In experiments on Li2O (Fm-3m), the formation enthalpy is -599 kJ/mol (298 K). Within hybrid DFT (HSE06), Li₂O (P4₂/mnm) is found to have a formation energy per atom of -1.83 eV atom⁻¹.
Within PET-MAD-S 1.6 (machine-learned potential), SnPb₃SSe₃ (Cm) is found to have a cell volume per atom of 28.4 A^3/atom.
CoNb₃ (Pm3̄n) was studied in DFT (r2SCAN), where its total EPC strength λ equals 0.365 and its electron mean free path λ (300 K) equals 5.408 nm.
SnGe₃Si₈ (P3m1) was studied in PET-MAD-S 1.6 (machine-learned potential), where its single-crystal elastic constant C44 equals 41.26 GPa, its ν_H equals 0.251, its empirically predicted hardness H_V equals 6.988 GPa, its polycrystalline longitudinal sound velocity equals 6.258 km s⁻¹, its polycrystalline shear wave velocity equals 3.611 km s⁻¹ and its Debye temperature from elastic wave velocities equals 426.7 K.